Simulation summary

We ran r²SCAN+rVV10//rev-vdW-DF2 on the reaction SiH2I2* → SiH2I* + I* on Si-terminated NiSi2(111) precovered with 1.7 PF3 per nm² (1.15 nm² cell) (remark: not checked against measurements; an adsorbed state may be short-lived) and found that its energy change of the surface reaction, each species adsorbed on its own is -1.39 eV.